{"compound": "amorphous In-Ga-Zn-O (In:Ga:Zn = 1:4:1)", "system": "O atom (bonded to 2 Ga and 2 Zn; 3.16 Å from the defect) at an O vacancy holding one H (charge -1; as H on metal; the missing O was bonded to 2 Ga and 1 Zn; nearest metals Zn at 1.6 Å, Ga at 1.7 Å, Ga at 1.9 Å, Ga at 3.2 Å and Ga at 3.2 Å)", "method": "LAK on r²SCAN geometries", "remark": "such values missed their lab check; a learned potential made the glass; metals trap two of the electrons, and in HSE06 such forms are almost never as stable as charge +1", "¹⁷O C_Q [MHz]": -2.83}
{"compound": "amorphous In-Ga-Zn oxide (In:Ga:Zn = 2:1:2)", "system": "O atom (bonded to 3 In and 1 Zn; 2.71 Å from the defect) at two interstitial H from a split H2 (charge 0; as one H on metal and a hydroxyl; the metals nearest to either H are In at 1.9 Å, Zn at 2.4 Å, Zn at 2.4 Å, Zn at 2.5 Å and Zn at 2.5 Å)", "method": "HSE06 on r²SCAN geometries", "remark": "such values missed their lab check; a learned potential made the glass", "¹⁷O C_Q [MHz]": 3.18}
{"compound": "amorphous gallium-zinc oxide (1:1 Ga:Zn)", "system": "O atom (bonded to 2 Ga and 1 Zn; to 2 Ga and 2 Zn without the defect; 3.47 Å from the defect) at interstitial H (charge +1; as a hydroxyl; nearest metals Ga at 2.4 Å, Zn at 2.6 Å, Zn at 2.9 Å, Ga at 3.2 Å and Zn at 3.2 Å)", "method": "LAK on r²SCAN geometries", "remark": "such values missed their lab check; a learned potential made the glass; includes a lasting rearrangement of the glass", "¹⁷O C_Q [MHz]": 4.40}
{"compound": "amorphous In-Ga-Zn-O (In:Ga:Zn = 3:2:1)", "system": "O atom (bonded to 1 In, 1 Ga and 1 Zn; 3.19 Å from the defect) at an O vacancy (charge +2; the missing O was bonded to 1 In, 1 Ga and 2 Zn; nearest metals In at 2.2 Å, Zn at 2.3 Å, Ga at 2.5 Å, Zn at 2.6 Å and In at 3.6 Å)", "method": "DFT (r2SCAN)", "remark": "such values missed their lab check; a learned potential made the glass; includes a lasting rearrangement of the glass; the sign means little, as η is near 1", "¹⁷O C_Q [MHz]": 4.83, "η (EFG)": 0.91}